First-principles data

3C-silicon carbide in F-43m, no. 216, Cd atom occupying a C lattice site (CdC), charge +4 / r2SCAN / onsite force constant Φ_ii of the cadmium atom along any direction 10.6 eV/Å²